r2SCAN, for the best-conducting or the mean polarisation gives Na2As (P-62m) a lowest plasmon resonance energy (max-conductivity or avg. polarization) of 3.13 eV. r2SCAN, for the best-conducting or the mean polarisation gives Cu$_{11}$Zn$_3$GeS$_{15}$ (Cm, no. 8) a lowest plasmon resonance energy (max-conductivity or avg. polarization) of 2.05 eV. r2SCAN, for the best-conducting or the mean polarisation gives Ba5Sr2La6Mg16Au18Te13 (P4/mmm) (wavelength: 633, thickness: 10) (remark: above a zero of ε1 at 2.82 eV that is too damped to count) a lowest plasmon resonance energy (max-conductivity or avg. polarization) of 10.17 eV. r2SCAN, for the best-conducting or the mean polarisation predicts that NiCu3Ga4Al4 (P-43m) (remark: above a zero of ε1 at 2.13 eV that is too damped to count) has a lowest plasmon resonance energy (max-conductivity or avg. polarization) of 15.92 eV. r2SCAN, for the best-conducting or the mean polarisation predicts that Y$_6$Bi$_2$O$_7$ (P$\bar{4}$m2, no. 115) has a lowest plasmon resonance energy (max-conductivity or avg. polarization) of 2.13 eV. r2SCAN, for the best-conducting or the mean polarisation gives Ag$_5$Br$_2$Cl$_4$ (R$\bar{3}$m, no. 166) a lowest plasmon resonance energy (max-conductivity or avg. polarization) of 1.29 eV. r2SCAN+rVV10, for the best-conducting or the mean polarisation predicts that NdScTe$_6$ (C2/m, no. 12) (remark: above a zero of ε1 at 3.47 eV that is too damped to count) has a lowest plasmon resonance energy (max-conductivity or avg. polarization) of 16.42 eV. r2SCAN, for the best-conducting or the mean polarisation gives PdAlO2 (R-3m) (remark: above a zero of ε1 at 2.38 eV that is too damped to count) a lowest plasmon resonance energy (max-conductivity or avg. polarization) of 3.23 eV. r2SCAN, for the best-conducting or the mean polarisation predicts that BaY$_4$Ga$_2$Te$_4$ (P6$_3$/mmc, no. 194) (remark: above a zero of ε1 at 1.47 eV that is too damped to count) has a lowest plasmon resonance energy (max-conductivity or avg. polarization) of 14.21 eV. r2SCAN, for the best-conducting or the mean polarisation predicts that Ca$_9$Pd (P$\bar{3}$1m, no. 162) has a lowest plasmon resonance energy (max-conductivity or avg. polarization) of 4.01 eV. r2SCAN, for the best-conducting or the mean polarisation predicts that ScTh2O2S3 (I4/mmm) has a lowest plasmon resonance energy (max-conductivity or avg. polarization) of 1.27 eV. r2SCAN, for the best-conducting or the mean polarisation predicts that Ac$_4$IrCSeI (P3m1, no. 156) (wavelength: 633, thickness: 10) (remark: above a zero of ε1 at 0.52 eV that is too damped to count) has a lowest plasmon resonance energy (max-conductivity or avg. polarization) of 11.85 eV. r2SCAN+rVV10, for the best-conducting or the mean polarisation gives Li$_5$Mg$_2$Cu$_4$Ge$_4$ (F$\bar{4}$3m, no. 216) a lowest plasmon resonance energy (max-conductivity or avg. polarization) of 2.02 eV. r2SCAN, for the best-conducting or the mean polarisation gives La$_2$NiCu$_3$Si$_4$ (P$\bar{4}$m2, no. 115) (remark: above a zero of ε1 at 1.32 eV that is too damped to count) a lowest plasmon resonance energy (max-conductivity or avg. polarization) of 15.10 eV. r2SCAN, for the best-conducting or the mean polarisation predicts that FeCo$_2$Si$_6$ (Cmcm, no. 63) (remark: above a zero of ε1 at 1.85 eV that is too damped to count) has a lowest plasmon resonance energy (max-conductivity or avg. polarization) of 21.21 eV. PBEsol, for the best-conducting or the mean polarisation gives Zr$_3$C$_2$Cl$_2$ (P$\bar{3}$m1, no. 164) (wavelength: 555, thickness: 200) (remark: above a zero of ε1 at 1.86 eV that is too damped to count) a lowest plasmon resonance energy (max-conductivity or avg. polarization) of 20.28 eV.